Simulation summary

With v2-sregTM, we obtain for B4N3As (P3m1) (+1.2% isotropic strain within the (0001) plane) a density of states within about 0.2 eV of the Fermi energy of 0.133 states/eV per atom.